Calculated properties

Ni$_{2}$Co$_{5}$Cu (space group Cmmm) / PET-OMat-S (machine-learned potential) / shear modulus (VRH average): 86.35 GPa / modulus of elasticity (Hill average): 224.4 GPa / Poisson's ratio ν$_{H}$ in the Hill approximation: 0.299 / polycrystalline longitudinal sound velocity: 5.782 km/s / transverse elastic wave velocity in the polycrystal: 3.095 km/s / elastic Debye temperature θ$_{D}$: 463.4 K
Ta5Ga2C3 (space group R-3m) / PET-OMat-S (machine-learned potential) / B$_{0}$: 205 GPa